According to DFT (r2SCAN), a free-standing 0.78 nm diameter [110] nanowire of ScAl [Pm-3m] (12 atoms per repeat, as Al6Sc6) has a share of the bulk's bonds lost in the ideal cut (bonds of up to 3.51 Å) of 39 % and a share of undercoordinated atoms in the ideal cut of 92 %. According to DFT (r2SCAN), a suspended 0.57 nm diameter [110]-oriented nanowire of AuAl₂ (purple plague) [Fm3̄m] (6-atom Al₄Au₂ repeat unit) has a share of the bulk's bonds lost in the ideal cut (bonds of up to 3.12 Å) of 46 % and a share of undercoordinated atoms in the ideal cut of 100 %.